monoclinic In1 O6 Pu1 Sr2 in #14; DFT (r2SCAN); first-neighbor distance r(Pu–O) 2.13 angstrom; first-neighbor distance r(In–O) 2.17 angstrom; first-neighbor distance r(Sr–O) 2.51 angstrom
triclinic C20H25NO4 in #1; r²SCAN+rVV10; volume per atom 8.9 A^3/atom
tetragonal Cu4 Hf3 Sn4 in #121; DFT (r2SCAN); C11 182 GPa; C12 68.1 GPa; C13 65.6 GPa; C33 174 GPa; C44 58.6 GPa; C66 65.6 GPa
Y2TaPt9 in P4/mmm; DFT (r2SCAN); Y 4d PDOS at EF (states/eV/Y atom) 0.068; Ta 5d PDOS at EF (states/eV/Ta atom) 0.15; Pt 5d PDOS at EF (states/eV/Pt atom) 0.32
Sr3Ir2In3 in Cmcm; DFT (r2SCAN); reflectivity at 450 nm 50 %; reflectivity at 550 nm 53 %; reflectivity at 633 nm 49 %; reflectivity at 650 nm 49 %
triclinic Mn3 O24 P6 Sb2 Ti1 in #1; r²SCAN+U; first-neighbor distance r(P–O) 1.50 angstrom; first-neighbor distance r(Mn–O) 1.85 angstrom; first-neighbor distance r(Ti–O) 1.90 angstrom; first-neighbor distance r(Sb–O) 2.00 angstrom
monoclinic Cr1 O7 P2 in #14; r²SCAN+U shifted to the HSE06 gap; static index of refraction (electronic only) 1.92; electronic contribution to the dielectric constant 3.70; optical constant n at 589 nm 2.15; zero-frequency electronic birefringence Δn(0) 0.120; refractive-index anisotropy at 589 nm 0.236; direct absorption onset at α = 1 μm⁻¹ 2.33 eV
monoclinic Pd3 Ta4 Te16 in #12; r²SCAN+rVV10; interband imaginary permittivity ε″ at 0.5 eV 35; interband imaginary permittivity ε″ at 0.75 eV 35; interband imaginary permittivity ε″ at 1 eV 29; interband imaginary permittivity ε″ at 1.25 eV 19; interband imaginary permittivity ε″ at 1.5 eV 20; interband imaginary permittivity ε″ at 2 eV 14